Relaxed structures from a DFT study of interstitial H at the perfect basal screw dislocation in GaN (P63mc)

They can include metastable forms and reference structures, such as a clean host or a free molecule. Learned potentials proposed many of the starting structures, and made any amorphous part.

The defect in the perfect supercell (Ga288HN288, net moment 1 μB), relaxed in r2SCAN:
577
Lattice="16.5425 -15.5511 0 16.5425 15.5511 0 0 0 12.7345" pbc="T T T"
N 20.22 -11.007 -0.001
Ga 18.382 -10.37 -0.001
N 12.867 -8.417 -0.001
N 18.381 -8.417 -0.001
N 23.895 -8.418 -0.001
Ga 9.191 -7.779 -0.001
Ga 14.705 -7.779 -0.001
Ga 20.22 -7.779 -0.001
N 9.191 -5.826 -0.001
N 14.705 -5.826 -0.001
N 20.219 -5.826 -0.001
N 25.733 -5.826 -0.001
Ga 7.354 -5.188 -0.001
Ga 12.867 -5.188 -0.001
Ga 18.381 -5.187 -0.001
Ga 23.895 -5.188 -0.001
N 12.867 -3.234 -0.001
N 18.381 -3.234 -0.001
N 23.895 -3.234 -0.001
Ga 3.676 -2.596 0
Ga 14.705 -2.596 -0.001
Ga 20.219 -2.596 -0.001
Ga 25.733 -2.596 -0.001
N 9.192 -0.643 -0.001
N 14.705 -0.643 -0.001
N 20.219 -0.643 -0.001
Ga 7.354 -0.004 -0.001
Ga 12.867 -0.005 -0.001
Ga 18.381 -0.005 -0.001
Ga 29.408 -0.003 -0.001
N 7.353 1.95 -0.001
N 12.867 1.948 -0.001
N 18.381 1.948 -0.001
N 29.409 1.95 -0.001
Ga 9.191 2.588 -0.001
Ga 14.705 2.587 -0.001
Ga 20.219 2.587 -0.001
N 9.191 4.541 -0.001
N 20.22 4.54 -0.001
N 25.733 4.542 -0.001
Ga 7.353 5.18 -0.001
Ga 12.866 5.178 -0.001
Ga 23.895 5.18 -0.001
N 12.865 7.13 -0.001
N 23.896 7.133 -0.001
Ga 9.191 7.772 -0.001
Ga 20.219 7.771 -0.001
N 20.219 9.725 -0.001
Ga 18.38 10.363 0.001
N 18.38 12.318 0.002
N 15.623 -13.595 1.59
Ga 17.463 -12.961 1.589
N 11.947 -11.007 1.59
N 17.462 -11.008 1.591
Ga 15.624 -10.37 1.591
Ga 21.139 -10.369 1.591
N 10.11 -8.417 1.591
N 15.624 -8.417 1.591
N 21.139 -8.417 1.591
Ga 11.948 -7.779 1.591
Ga 17.462 -7.779 1.591
Ga 22.977 -7.779 1.591
N 6.435 -5.827 1.591
N 11.948 -5.826 1.591
N 17.462 -5.826 1.591
N 22.976 -5.826 1.591
Ga 10.11 -5.188 1.591
Ga 15.624 -5.187 1.591
Ga 21.138 -5.187 1.591
Ga 26.653 -5.188 1.591
N 4.601 -3.235 1.588
N 10.111 -3.234 1.591
N 15.624 -3.234 1.591
N 21.138 -3.234 1.591
N 26.652 -3.234 1.591
Ga 6.437 -2.596 1.59
Ga 11.948 -2.596 1.591
Ga 17.462 -2.596 1.591
Ga 22.976 -2.596 1.591
Ga 28.491 -2.596 1.591
N 0.93 -0.623 1.574
N 6.435 -0.642 1.591
N 11.948 -0.643 1.591
N 17.462 -0.643 1.591
N 22.976 -0.643 1.591
N 28.485 -0.642 1.589
Ga 4.597 -0.004 1.59
Ga 10.111 -0.004 1.591
Ga 15.624 -0.005 1.591
Ga 21.138 -0.004 1.591
Ga 26.648 -0.003 1.589
Ga 32.163 0.006 1.586
N 10.11 1.949 1.591
N 15.624 1.948 1.591
N 21.138 1.949 1.591
N 4.596 1.95 1.591
N 26.651 1.95 1.59
Ga 6.435 2.588 1.591
Ga 11.948 2.587 1.591
Ga 17.462 2.586 1.591
Ga 22.976 2.587 1.591
Ga 28.488 2.591 1.589
N 6.434 4.542 1.591
N 11.948 4.54 1.591
N 17.462 4.539 1.591
N 22.977 4.54 1.591
Ga 10.11 5.179 1.591
Ga 15.624 5.177 1.591
Ga 21.139 5.178 1.59
Ga 26.651 5.181 1.591
N 10.11 7.133 1.591
N 15.624 7.129 1.59
N 21.139 7.131 1.59
Ga 11.948 7.771 1.591
Ga 17.463 7.766 1.59
Ga 22.977 7.771 1.591
N 11.948 9.724 1.591
N 17.463 9.718 1.59
Ga 15.622 10.348 1.587
Ga 21.14 10.362 1.591
N 15.611 12.293 1.569
Ga 17.457 12.951 1.599
N 18.383 -13.595 3.183
Ga 14.702 -12.961 3.183
N 14.704 -11.008 3.183
N 20.22 -11.007 3.183
Ga 12.866 -10.37 3.183
Ga 18.382 -10.37 3.183
N 12.867 -8.417 3.183
N 18.381 -8.417 3.183
N 23.896 -8.418 3.183
Ga 9.191 -7.779 3.183
Ga 14.705 -7.779 3.183
Ga 20.22 -7.779 3.183
N 9.191 -5.826 3.183
N 14.705 -5.826 3.183
N 20.219 -5.825 3.183
N 25.734 -5.826 3.183
Ga 7.353 -5.188 3.183
Ga 12.867 -5.188 3.183
Ga 18.381 -5.187 3.183
Ga 23.896 -5.187 3.183
N 7.354 -3.234 3.183
N 12.867 -3.234 3.183
N 18.381 -3.234 3.183
N 23.895 -3.234 3.183
N 29.412 -3.233 3.183
Ga 3.687 -2.599 3.183
Ga 9.192 -2.596 3.183
Ga 14.705 -2.596 3.183
Ga 20.219 -2.596 3.183
Ga 25.733 -2.596 3.183
N 3.678 -0.644 3.183
N 9.192 -0.643 3.183
N 14.705 -0.643 3.183
N 20.219 -0.643 3.183
N 25.732 -0.642 3.183
N 31.227 -0.623 3.183
Ga 1.845 0.005 3.183
Ga 7.354 -0.004 3.183
Ga 12.867 -0.005 3.183
Ga 18.381 -0.005 3.183
Ga 23.894 -0.004 3.183
Ga 29.391 0.005 3.183
N 7.353 1.95 3.183
N 12.867 1.948 3.183
N 18.381 1.948 3.183
N 23.895 1.949 3.183
N 29.405 1.956 3.183
Ga 3.679 2.591 3.183
Ga 9.191 2.588 3.183
Ga 14.705 2.586 3.183
Ga 20.219 2.587 3.183
Ga 25.732 2.588 3.183
N 9.191 4.541 3.183
N 14.705 4.539 3.183
N 20.22 4.54 3.183
N 25.733 4.542 3.183
Ga 7.353 5.18 3.183
Ga 12.866 5.178 3.183
Ga 18.381 5.177 3.183
Ga 23.895 5.179 3.183
N 12.866 7.13 3.183
N 18.382 7.13 3.183
N 23.895 7.133 3.183
Ga 9.191 7.772 3.183
Ga 14.704 7.766 3.183
Ga 20.222 7.766 3.183
N 14.704 9.718 3.183
N 20.226 9.717 3.183
Ga 18.386 10.348 3.183
Ga 12.869 10.363 3.183
N 18.407 12.293 3.183
Ga 14.715 12.951 3.183
H 16.543 13.797 3.183
N 15.623 -13.595 4.776
Ga 17.463 -12.961 4.776
N 11.947 -11.007 4.775
N 17.462 -11.008 4.775
Ga 15.624 -10.37 4.775
Ga 21.139 -10.369 4.775
N 10.11 -8.417 4.775
N 15.624 -8.417 4.775
N 21.139 -8.417 4.774
Ga 11.948 -7.779 4.775
Ga 17.462 -7.779 4.775
Ga 22.977 -7.779 4.774
N 6.435 -5.827 4.775
N 11.948 -5.826 4.775
N 17.462 -5.826 4.775
N 22.976 -5.826 4.774
Ga 10.11 -5.188 4.775
Ga 15.624 -5.187 4.774
Ga 21.138 -5.187 4.774
Ga 26.653 -5.188 4.774
N 4.601 -3.235 4.777
N 10.111 -3.234 4.775
N 15.624 -3.234 4.774
N 21.138 -3.234 4.774
N 26.652 -3.234 4.774
Ga 6.437 -2.596 4.776
Ga 11.948 -2.596 4.775
Ga 17.462 -2.596 4.774
Ga 22.976 -2.596 4.774
Ga 28.491 -2.596 4.774
N 0.93 -0.623 4.792
N 6.435 -0.642 4.775
N 11.948 -0.643 4.775
N 17.462 -0.643 4.774
N 22.976 -0.643 4.775
N 28.485 -0.642 4.777
Ga 4.597 -0.004 4.775
Ga 10.111 -0.004 4.774
Ga 15.624 -0.005 4.775
Ga 21.138 -0.004 4.775
Ga 26.648 -0.003 4.776
Ga 32.163 0.006 4.78
N 10.11 1.949 4.774
N 15.624 1.948 4.775
N 21.138 1.949 4.775
N 4.596 1.95 4.775
N 26.651 1.95 4.775
Ga 6.435 2.588 4.775
Ga 11.948 2.587 4.774
Ga 17.462 2.586 4.775
Ga 22.976 2.587 4.775
Ga 28.488 2.591 4.776
N 6.434 4.542 4.775
N 11.948 4.54 4.775
N 17.462 4.539 4.775
N 22.977 4.54 4.775
Ga 10.11 5.179 4.775
Ga 15.624 5.177 4.775
Ga 21.139 5.178 4.775
Ga 26.651 5.181 4.775
N 10.11 7.133 4.775
N 15.624 7.129 4.775
N 21.139 7.131 4.776
Ga 11.948 7.771 4.774
Ga 17.463 7.766 4.775
Ga 22.977 7.771 4.775
N 11.948 9.724 4.774
N 17.463 9.718 4.775
Ga 15.622 10.348 4.779
Ga 21.14 10.362 4.775
N 15.611 12.293 4.797
Ga 17.457 12.951 4.766
N 18.384 -13.594 6.37
Ga 14.704 -12.96 6.368
N 14.705 -11.007 6.367
N 20.22 -11.007 6.367
Ga 12.866 -10.369 6.367
Ga 18.382 -10.37 6.367
N 12.867 -8.417 6.367
N 18.381 -8.417 6.367
N 23.895 -8.418 6.366
Ga 9.191 -7.779 6.367
Ga 14.705 -7.779 6.366
Ga 20.22 -7.779 6.366
N 9.191 -5.826 6.367
N 14.705 -5.826 6.366
N 20.219 -5.826 6.366
N 25.733 -5.826 6.366
Ga 7.353 -5.188 6.367
Ga 12.867 -5.188 6.366
Ga 18.381 -5.187 6.366
Ga 23.895 -5.188 6.366
N 7.355 -3.235 6.367
N 12.867 -3.234 6.366
N 18.381 -3.234 6.366
N 23.895 -3.234 6.366
N 29.405 -3.235 6.369
Ga 3.676 -2.596 6.365
Ga 9.192 -2.596 6.367
Ga 14.705 -2.596 6.366
Ga 20.219 -2.596 6.366
Ga 25.733 -2.596 6.366
N 3.681 -0.642 6.369
N 9.192 -0.643 6.366
N 14.705 -0.643 6.366
N 20.219 -0.643 6.366
N 25.731 -0.643 6.367
N 31.246 -0.643 6.367
Ga 1.848 0.005 6.381
Ga 7.354 -0.004 6.366
Ga 12.867 -0.005 6.366
Ga 18.381 -0.005 6.366
Ga 23.894 -0.004 6.367
Ga 29.408 -0.003 6.367
N 7.353 1.95 6.366
N 12.867 1.948 6.366
N 18.381 1.948 6.367
N 23.895 1.949 6.367
N 29.409 1.95 6.366
Ga 3.68 2.591 6.367
Ga 9.191 2.588 6.366
Ga 14.705 2.587 6.367
Ga 20.219 2.587 6.367
Ga 25.732 2.589 6.367
N 9.191 4.541 6.366
N 14.705 4.54 6.367
N 20.22 4.54 6.367
N 25.733 4.542 6.367
Ga 7.353 5.18 6.366
Ga 12.866 5.178 6.367
Ga 18.381 5.178 6.367
Ga 23.895 5.18 6.367
N 12.865 7.13 6.367
N 18.382 7.13 6.367
N 23.896 7.133 6.367
Ga 9.191 7.772 6.366
Ga 14.704 7.766 6.369
Ga 20.219 7.771 6.366
N 14.702 9.717 6.371
N 20.219 9.725 6.366
Ga 12.866 10.362 6.367
Ga 18.38 10.363 6.365
N 18.38 12.318 6.364
Ga 14.7 12.952 6.374
N 15.624 -13.601 7.958
Ga 17.462 -12.959 7.96
N 11.948 -11.009 7.958
N 17.462 -11.007 7.959
Ga 15.624 -10.369 7.959
Ga 21.139 -10.37 7.959
N 10.11 -8.418 7.958
N 15.624 -8.416 7.958
N 21.139 -8.417 7.958
Ga 11.948 -7.779 7.958
Ga 17.462 -7.778 7.958
Ga 22.977 -7.779 7.958
N 6.434 -5.826 7.958
N 11.948 -5.826 7.958
N 17.462 -5.825 7.958
N 22.976 -5.826 7.958
Ga 10.11 -5.188 7.958
Ga 15.624 -5.187 7.958
Ga 21.138 -5.187 7.958
Ga 26.652 -5.188 7.958
N 4.596 -3.234 7.958
N 10.111 -3.234 7.958
N 15.624 -3.234 7.958
N 21.138 -3.234 7.958
N 26.65 -3.234 7.959
Ga 6.434 -2.596 7.958
Ga 11.948 -2.596 7.958
Ga 17.462 -2.596 7.958
Ga 22.976 -2.596 7.958
Ga 28.487 -2.596 7.959
N 0.92 -0.642 7.961
N 6.436 -0.643 7.959
N 11.949 -0.643 7.958
N 17.462 -0.643 7.958
N 22.975 -0.643 7.958
N 28.489 -0.642 7.958
Ga 4.6 -0.003 7.96
Ga 10.111 -0.004 7.958
Ga 15.624 -0.005 7.958
Ga 21.138 -0.004 7.958
Ga 26.651 -0.004 7.958
Ga 32.167 -0.003 7.959
N 10.11 1.949 7.958
N 15.624 1.948 7.958
N 21.138 1.949 7.958
N 26.652 1.95 7.958
N 4.597 1.95 7.959
Ga 6.435 2.589 7.958
Ga 11.948 2.587 7.958
Ga 17.462 2.587 7.958
Ga 22.976 2.588 7.958
Ga 28.49 2.588 7.958
N 6.434 4.542 7.958
N 11.948 4.54 7.958
N 17.462 4.539 7.958
N 22.976 4.541 7.958
Ga 10.11 5.179 7.958
Ga 15.624 5.178 7.959
Ga 21.138 5.179 7.958
Ga 26.652 5.18 7.958
N 10.109 7.133 7.958
N 15.625 7.13 7.959
N 21.138 7.133 7.958
Ga 11.947 7.771 7.958
Ga 17.462 7.771 7.958
Ga 22.976 7.772 7.958
N 11.947 9.724 7.959
N 17.462 9.725 7.958
Ga 15.623 10.362 7.959
Ga 21.138 10.363 7.958
N 15.624 12.316 7.962
Ga 17.462 12.955 7.957
N 7.354 1.949 9.55
N 12.867 1.948 9.55
N 18.381 1.948 9.55
N 23.895 1.949 9.55
N 29.409 1.95 9.55
Ga 9.192 2.588 9.55
Ga 14.705 2.587 9.55
Ga 20.219 2.588 9.55
Ga 25.733 2.588 9.55
N 18.382 -13.6 9.55
Ga 14.705 -12.962 9.55
N 14.705 -11.009 9.55
N 20.22 -11.008 9.55
Ga 12.867 -10.371 9.55
Ga 18.382 -10.369 9.55
N 12.867 -8.417 9.55
N 18.382 -8.416 9.55
N 23.895 -8.418 9.55
Ga 9.191 -7.779 9.55
Ga 14.705 -7.778 9.55
Ga 20.22 -7.778 9.55
N 9.191 -5.826 9.55
N 14.705 -5.825 9.55
N 20.219 -5.825 9.55
N 25.732 -5.826 9.55
Ga 7.353 -5.188 9.55
Ga 12.867 -5.187 9.55
Ga 18.381 -5.187 9.55
Ga 23.895 -5.187 9.55
N 7.353 -3.235 9.55
N 12.867 -3.234 9.55
N 18.381 -3.234 9.55
N 23.894 -3.234 9.55
N 29.408 -3.235 9.55
Ga 3.677 -2.596 9.55
Ga 9.191 -2.596 9.55
Ga 14.705 -2.596 9.55
Ga 20.219 -2.596 9.55
Ga 25.731 -2.596 9.55
N 3.678 -0.641 9.55
N 9.193 -0.643 9.55
N 14.705 -0.643 9.55
N 20.219 -0.643 9.55
N 25.732 -0.642 9.55
N 31.247 -0.642 9.55
Ga 1.84 -0.003 9.55
Ga 7.355 -0.004 9.55
Ga 12.867 -0.005 9.55
Ga 18.381 -0.005 9.55
Ga 23.894 -0.004 9.55
Ga 29.409 -0.004 9.55
Ga 3.678 2.589 9.55
N 9.191 4.541 9.55
N 14.705 4.539 9.55
N 20.219 4.541 9.55
N 25.733 4.542 9.55
Ga 7.353 5.18 9.55
Ga 12.867 5.179 9.55
Ga 18.381 5.179 9.55
Ga 23.895 5.18 9.55
N 12.867 7.132 9.55
N 18.381 7.133 9.55
N 23.895 7.133 9.55
Ga 9.191 7.771 9.55
Ga 14.705 7.77 9.55
Ga 20.219 7.771 9.55
N 14.704 9.723 9.55
N 20.219 9.725 9.55
Ga 12.866 10.363 9.55
Ga 18.381 10.363 9.55
N 18.381 12.317 9.55
Ga 14.704 12.955 9.55
N 15.624 -13.601 11.142
Ga 17.462 -12.959 11.14
N 11.948 -11.009 11.142
N 17.462 -11.007 11.141
Ga 15.624 -10.369 11.141
Ga 21.139 -10.37 11.141
N 10.11 -8.418 11.142
N 15.624 -8.416 11.142
N 21.139 -8.417 11.142
Ga 11.948 -7.779 11.142
Ga 17.462 -7.778 11.142
Ga 22.977 -7.779 11.142
N 6.434 -5.826 11.142
N 11.948 -5.826 11.142
N 17.462 -5.825 11.142
N 22.976 -5.826 11.142
Ga 10.11 -5.188 11.142
Ga 15.624 -5.187 11.142
Ga 21.138 -5.187 11.142
Ga 26.652 -5.188 11.142
N 4.596 -3.234 11.142
N 10.111 -3.234 11.141
N 15.624 -3.234 11.142
N 21.138 -3.234 11.142
N 26.65 -3.234 11.141
Ga 6.434 -2.596 11.142
Ga 11.948 -2.596 11.142
Ga 17.462 -2.596 11.142
Ga 22.976 -2.596 11.142
Ga 28.487 -2.596 11.141
N 0.92 -0.642 11.139
N 6.436 -0.643 11.141
N 11.949 -0.643 11.142
N 17.462 -0.643 11.142
N 22.975 -0.643 11.142
N 28.489 -0.642 11.142
Ga 4.6 -0.003 11.14
Ga 10.111 -0.004 11.142
Ga 15.624 -0.005 11.142
Ga 21.138 -0.004 11.142
Ga 26.651 -0.004 11.142
Ga 32.167 -0.003 11.141
N 10.11 1.949 11.142
N 15.624 1.948 11.142
N 21.138 1.949 11.142
N 26.652 1.95 11.142
N 4.597 1.95 11.141
Ga 6.435 2.589 11.141
Ga 11.948 2.587 11.142
Ga 17.462 2.587 11.142
Ga 22.976 2.588 11.142
Ga 28.49 2.588 11.142
N 6.434 4.542 11.142
N 11.948 4.54 11.142
N 17.462 4.539 11.141
N 22.976 4.541 11.142
Ga 10.11 5.179 11.142
Ga 15.624 5.177 11.141
Ga 21.138 5.179 11.142
Ga 26.652 5.18 11.142
N 10.109 7.133 11.142
N 15.625 7.13 11.141
N 21.138 7.133 11.142
Ga 11.947 7.771 11.142
Ga 17.462 7.771 11.142
Ga 22.976 7.772 11.142
N 11.947 9.724 11.141
N 17.462 9.724 11.142
Ga 15.623 10.362 11.141
Ga 21.138 10.363 11.142
N 15.624 12.316 11.138
Ga 17.462 12.955 11.143
N 18.384 -13.594 12.73
Ga 14.704 -12.96 12.732
N 14.705 -11.007 12.733
Ga 12.866 -10.369 12.733
N 7.355 -3.235 12.733
N 29.405 -3.235 12.731
Ga 9.192 -2.596 12.733
N 3.681 -0.642 12.731
N 25.731 -0.643 12.732
N 31.246 -0.643 12.733
Ga 1.848 0.005 12.719
Ga 23.894 -0.004 12.733
N 23.895 1.949 12.733
Ga 3.68 2.591 12.733
Ga 25.732 2.589 12.733
N 14.705 4.54 12.733
Ga 18.381 5.178 12.733
N 18.382 7.13 12.733
Ga 14.704 7.766 12.732
N 14.702 9.717 12.729
Ga 12.866 10.362 12.733
Ga 14.7 12.952 12.726
